Calculated properties

Compound  Symmetry  System  Theory  Enthalpy of formation [eV per atom]
Rh3Ni3Ru2Al8 intermetallic  P4/mmm  P4/mmm chemical order, 67% hetero-pairs  r²SCAN+rVV10  -0.9